Computed values

compound, symmetry, case, method, remark, result
MgHgCd2Se4, I-4, 1 + 1 superlattice, rSCAN, -, orientationally averaged effective hole mass (harmonic average) 0.269 m_0
Cs2MnCdBr6, P-3m1, 1 + 1 superlattice, r²SCAN+rVV10, doubtful, orientationally averaged effective hole mass (harmonic average) 1.483 m_0
rhombohedral potassium metaniobate, -, -, PBEsol, doubtful, orientationally averaged effective hole mass (harmonic average) 1.671 m_0
SiGeS2Se2, C2/m, 1 + 1 superlattice, r²SCAN+D3(BJ), -, orientationally averaged effective hole mass (harmonic average) 1.437 m_0
orthorhombic Ag2SiSTe2, Cmc2_1, -, PBEsol, -, orientationally averaged effective hole mass (harmonic average) 0.533 m_0
tetragonal ZnGa2Se4 (zinc selenogallate), P-42m, -, r2SCAN, doubtful, orientationally averaged effective hole mass (harmonic average) 0.392 m_0
tetragonal CsRbAg2Cd2Se4, P-4m2, 1/1 SL, MS-PBEl, -, orientationally averaged effective hole mass (harmonic average) 1.149 m_0
monoclinic Li3AgH4Se2S2, P2, 2/2 SL, PBEsol, -, orientationally averaged effective hole mass (harmonic average) 1.374 m_0
monoclinic NaAgCd2In2S6, Pm, 1/1 SL, PBEsol, doubtful: the gap is so narrow that the bands may be inverted, orientationally averaged effective hole mass (harmonic average) 0.329 m_0
c-boron monophosphide, -, -, GFN1-xTB (tight binding), -, orientationally averaged effective hole mass (harmonic average) 0.236 m_0
monoclinic Sr3Ca3SeTeS4, C2, 2/2 SL, PBEsol, -, orientationally averaged effective hole mass (harmonic average) 0.482 m_0
BaLiCuO2, P-4m2, 2 + 2 superlattice, r2SCAN, doubtful, orientationally averaged effective hole mass (harmonic average) 5.834 m_0
monoclinic Cs2SnGeCl2Br4, Cm, 2/2 SL, r2SCAN, doubtful: the result may owe much to the strain of another method's geometry, orientationally averaged effective hole mass (harmonic average) 0.116 m_0
monoclinic RhSnS, P2_1/c, -, PBEsol, doubtful: the gap is so narrow that the bands may be inverted, orientationally averaged effective hole mass (harmonic average) 0.324 m_0
SrLiCuO2, P-4m2, 2 + 2 superlattice, vdW-DF2, -, orientationally averaged effective hole mass (harmonic average) 1.367 m_0
cubic lanthanum aluminium oxide, -, -, TASK, doubtful, orientationally averaged effective hole mass (harmonic average) 0.908 m_0
Rb2Pb2AsBi, P3m1, -, vdW-DF, -, orientationally averaged effective hole mass (harmonic average) 0.288 m_0
tetragonal FrCsPtH2, I4mm, 3/3 SL, PBEsol, doubtful, orientationally averaged effective hole mass (harmonic average) 1.143 m_0
monoclinic AgAl2S3Br, Cm, -, r2SCAN, doubtful, orientationally averaged effective hole mass (harmonic average) 1.537 m_0
tetragonal Ga4P2AsSb, I-4, -, r2SCAN, -, orientationally averaged effective hole mass (harmonic average) 0.201 m_0
BiInO3, P63/mmc, -, r2SCAN, -, orientationally averaged effective hole mass (harmonic average) 1.347 m_0
Cs2BiSbS4, P3m1, 3 + 3 superlattice, r2SCAN, -, orientationally averaged effective hole mass (harmonic average) 1.902 m_0
tetragonal BeHgGe2As4, I-4, -, EV93, -, orientationally averaged effective hole mass (harmonic average) 0.095 m_0
ZnGa2Se2S2, P-42m, 2 + 2 superlattice, PBEsol, doubtful, orientationally averaged effective hole mass (harmonic average) 0.753 m_0
tetragonal Na2SrCaSb2, P-4m2, 2/2 SL, r2SCAN, doubtful, orientationally averaged effective hole mass (harmonic average) 3.445 m_0
trigonal AlGaN2, P3m1, 1/1 SL, r²SCAN+D4, -, orientationally averaged effective hole mass (harmonic average) 0.689 m_0
trigonal Na2SrSeS, P3m1, 1/1 SL, HSE06, -, orientationally averaged effective hole mass (harmonic average) 0.901 m_0
monoclinic Cs2AuCuTeSe, Cm, 1/1 SL, PBEsol, -, orientationally averaged effective hole mass (harmonic average) 0.398 m_0; Hill shear modulus 5.33 GPa; isotropic Young's modulus in the Voigt–Reuss–Hill (VRH) scheme 14.21 GPa; highest zone-center phonon frequency of the computed cell 296.3 1/cm; ν_VRH 0.334; isotropic aggregate V_P 2.037 km s⁻¹
trigonal MgYCuAsP, P3m1, 1/1 SL, mBJ, -, orientationally averaged effective hole mass (harmonic average) 0.474 m_0
monoclinic Mg2Zn4S4TeSe, Cm, -, PBEsol, -, orientationally averaged effective hole mass (harmonic average) 0.296 m_0
tetragonal AgGa3P2Se2, P-4m2, -, PBEsol, -, orientationally averaged effective hole mass (harmonic average) 0.188 m_0
K2TaNbO6, R3m, 1 + 1 superlattice, HSE06, doubtful, orientationally averaged effective hole mass (harmonic average) 1.413 m_0